First-principles data

## LaScAl2O6 (space group Imm2), (100) surface, 5.3 Å film
r2SCAN meta-GGA results
remark: doubtful: the cells may differ in a second way, such as a distortion that only some of them made, so their differences needn't come from the stated change
E_surf: 1.25 J m-2